Simulation summary

hydroxylated α-cristobalite SiO2(101) (single silanols, 4.9 OH/nm²), band of the bend of OH bonded to Si (mixed with the Si-O stretch of OH bonded to Si; motion of the slab's own bonds; 2 modes per cell) at the reacting site before the step O-H* + SiMe2(NMe2)2 → O-SiMe(NMe2)2* + CH4, slab model with a cell area of 1.6 nm²
functional: r²SCAN+rVV10
remark: not checked against measurements
IR intensity per cell from the dynamic dipole normal to the surface: 7.5 km/mol

OH/NH-terminated β-Si3N4(0001) (6.0 OH nm⁻², 6.0 NH nm⁻²), band of the antisymmetric deformation of CH3 bonded to N (mixed with the umbrella of CH3 bonded to N; 12 modes per cell) at the reacting site after the step O-H* + Hf(NMe2)4 → O-Hf(NMe2)3* + HNMe2, slab model with a cell area of 1.5 nm²
functional: PBEsol
remark: not checked against measurements; the product may have lower forms
IR intensity per cell from the dynamic dipole normal to the surface: 39 km/mol